Q: What does r2SCAN give for CoSc₃C₄ (space group Immm)?
A: The largest local moment is 0.56 Bohr magnetons, the μ_0M is 0.00 T, the absolute spin polarisation at the Fermi level is 0.0 % and the energy gain of the FM state over the most stable alternative spin configuration is -6 meV per magnetic atom.

Task: estimate the r2SCAN+rVV10 result for BiRbCs₂O₄ (space group Pmmn).
Answer: computed electronic band gap 2.35 eV

Q: What does HSE06 give for CsSbO(OH)4 (space group I-4)?
A: The mean atomic volume is 12.1 Å^3/atom.

Task: estimate the Boltzmann equation in PET-OMat, on a structure that the potential relaxed and DFT didn't result for YbB₂S₄ (space group I422) (temperature: 300).
Answer: mean phonon thermal conductivity κ_ph at 300 K from the Peierls-Boltzmann equation with a learned interatomic potential 6.18 W/m·K, MLIP-BTE lattice thermal conductivity κ_L in the best-conducting direction at 300 K 11.61 W/m·K, lowest directional lattice thermal conductivity at 300 K from the Boltzmann transport equation with a machine-learning interatomic potential 3.47 W/m·K, max/min LTC anisotropy at 300 K (MLIP-BTE) 3.35, mean lattice contribution to the thermal conductivity at 300 K with all elements monoisotopic (Boltzmann equation, machine-learnt potential) 6.33 W/m·K and average phonon linewidth-to-frequency ratio at 300 K from the Boltzmann transport equation with a machine-learned interatomic potential 1.9 %

Q: What does r2SCAN give for SnAuSrLiP (space group P4/nmm)?
A: The D_calc is 6.58 g/cm³, the energy relative to competing phases is 53 meV per atom, the cohesion energy is 3.45 eV per atom and the N(E_F) is 0.16 per eV per atom.

Q: What does PBEsol, quasi-harmonic to first order give for ErTaO₄ (erbium tantalate) (space group P2/c)?
A: The direction-averaged linear CTE at 300 K from PBEsol is 8.3 ppm/K, the average linear thermal expansion coefficient from 300 to 1000 K calculated with PBEsol is 9.5 ppm/K and the mode-averaged Grüneisen parameter at 300 K calculated with the PBEsol functional is 1.41.

Measurements on Re2B (hexagonal) find a band gap of 0 eV (a metal, no gap).
Task: estimate the r2SCANh result for Re2B (space group P-3m1).
Answer: computed electronic band gap 0.00 eV

Q: What does r2SCAN+U give for CoAgRaF₆ (space group F4̄3m)?
A: The net magnetization is 0.00 μB per atom.

Experimentally, Ca2IrH5 (fluorite-type metal lattice, Fm-3m) has a density of 4.8 g/cm³.
Task: estimate the r2SCAN result for Ca2IrH5 (space group I4mm).
Answer: D_calc 4.90 g/cm³, energy relative to competing phases -59 meV per atom and cohesion energy 3.59 eV per atom

Task: estimate the a calculation of effective masses (r2SCAN on HSE06's structure, without spin-orbit coupling) result for double perovskite cesium silver antimony chloride (space group Fm3̄m).
Answer: mean hole effective mass m_h* 0.48 m0, electron DOS mass 0.91 m0, m*_e along the lightest axis 0.37 m0, largest principal value of the conduction-band effective mass tensor 0.37 m0, energy of the next band above the CBM at the same k-point, relative to the CBM 2.08 eV and m*_DOS,h 1.32 m0

Q: What does r2SCAN give for ZnRe2O8 (space group P-3m1)?
A: The net magnetization is 0.00 μB per atom.

In experiments on Ba(N3)2 (P21/m), the density is 3.22 g/cm³.
Q: What does HSE06 give for Ba(N3)2 (space group P21/m)?
A: The computed direct gap E_g^dir is 5.12 eV, the D_calc is 3.18 g/cm³ and the energy relative to competing phases is 103 meV per atom.

Q: What does the Bethe-Salpeter equation (on r2SCAN's bands) give for alpha-cristobalite gallium orthophosphate (gap: G0W0)?
A: The BSE binding energy of the lowest singlet exciton is 1.141 eV, the splitting between the lowest singlet and the lowest bright exciton is 706 meV, the energy of the first non-dark singlet exciton relative to the lowest singlet is 523 meV, the total oscillator strength per unit volume of the lowest-energy bright exciton is 0.97 per nm³, the lowest bright exciton oscillator strength for optimally polarised light is 2.9 per nm³ and the ΔE_ST is 265.6 meV.

Task: estimate the r2SCAN, at 300 K with vibrations result for Cd₂Ag₄Sr (space group I4/mmm).
Answer: equilibrium volume at 300 K (r2SCAN + phonons) 21.79 Å^3/atom

Q: What does r2SCAN+rVV10 with independent particles and HSE06's gap, at long wavelengths give for InCsTe₂ (space group I4/mcm) (gap: HSE06, wavelength: 589, thickness: 500)?
A: The zero-frequency IPA refractive index n(0) is 2.50 and the static birefringence Δn (IPA) is 0.244.

Q: What does r2SCAN give for VPaB₂ (space group Pnma)?
A: The RMS Fermi velocity v_F,rms is 1.51 10⁵ m/s.